First-principles data

## GaYO3 [P3m1, no. 156]
MACE-MPA-0+D3(BJ) (machine-learned potential) results
single-crystal elastic constant C44: 63.59 GPa
VRH Poisson's ratio: 0.341
polycrystalline longitudinal sound velocity: 5.106 km s⁻¹
speed of sound (shear waves, polycrystal): 2.508 km s⁻¹
θ_D from the mean sound velocity: 360.8 K